Calculated properties

With optB88-vdW, we obtain for Ta₈Nb₂C₇S (space group Cc) (long dopant–dopant distance) (remark: doubtful: it includes the strain energy of another functional's geometry) an interaction energy of the pair (negative for attraction) of -0.399 eV.

With r²SCAN, we obtain for the neutral hydrogen interstitial (Hᵢ) in Au-Zn-In compound Au₁₄ZnIn (space group P4/mmm) (relative to the pure elements, supercell of 32 atoms) a formation energy of 0.9 eV.

With HSE06, we obtain for a neutral tellurium-on-germanium antisite (Te_Ge) in LaAgGeTe₃ (space group P2₁/m) (relative to the pure elements, supercell of 24 atoms) (remark: doubtful: it includes the strain energy of another functional's geometry) a formation energy of 1.4 eV.

With r²SCAN, we obtain for the (001) surface plane of Hf-Ir-Pd compound Hf₂IrPd (space group C2/m) (d_slab = 19.9 Å) a mean distance to the nearest neighbour of 2.707 Å, a distance between the film's outermost nuclei of 19.45 Å and a shortest distance between two atoms of 2.622 Å.